compound	space group	functional	result
hexagonal Nb4GaB2P	P-6m2	DFT-r2SCAN	states at the Fermi level per eV per atom of its element (Nb 4d) 0.37; states at the Fermi level per eV per atom of its element (Ga 4s) 0.002; states at the Fermi level per eV per atom of its element (Ga 4p) 0.057; states at the Fermi level per eV per atom of its element (B 2p) 0.015; states at the Fermi level per eV per atom of its element (P 3p) 0.033
orthorhombic CdSnSbAs	I212121	r2SCAN+rVV10	bulk modulus 50 GPa
hexagonal Ti4SnN2Se	P-6m2	DFT-r2SCAN	width of hyperbolic range 0.00 eV; mean interband ε2 from 800 to 2500 nm 30
rhombohedral Rb2Pb(SeO3)2	R-3m	DFT-r2SCAN	formation energy -1.37 eV per atom
orthorhombic Sr2Pd2Bi3	Cmcm	r2SCAN+rVV10	permittivity at 633 nm (ε1) -3.9; permittivity at 633 nm (ε2) 13
orthorhombic C8H5ClIN3	Pna21	r2SCAN+rVV10	energy above hull 386 meV/atom; cohesive energy 4.93 eV/atom; density 2.18 g/cm³; formation energy with spin-orbit coupling 0.104 eV/atom
monoclinic BaLa5Te6	C2/m	r2SCAN+rVV10	states at the Fermi level 0.60 per eV per atom
cubic TiP2O7	Pa-3	r2SCAN shifted to the HSE06 gap	onset of direct absorption at 10 per μm 4.83 eV; direct absorption at 589 nm 0.00 per μm; efficiency of an ideal solar cell 0.5 μm thick by direct absorption 0.0 %
orthorhombic Mn3Ni2Pt3	Immm	DFT-r2SCAN	resistivity times mean free path along worst axis 51.0 ×10⁻¹⁶ Ω m²
HfP2S6	R3	r2SCAN+rVV10	electron density of states mass 5.1 m_e; effective density of conduction states at 300 K 2.9e+20 per cm³; distance to the next conduction band 0.37 eV; hole mass 1.7 m_e; hole density of states mass 5.8 m_e; effective density of valence states at 300 K 3.5e+20 per cm³
rhombohedral K4SnCl6	R-3c	r2SCAN+rVV10	volume 29.4 Å³ per atom
monoclinic Al3O4F	Cc	DFT-r2SCAN	bulk modulus 204 GPa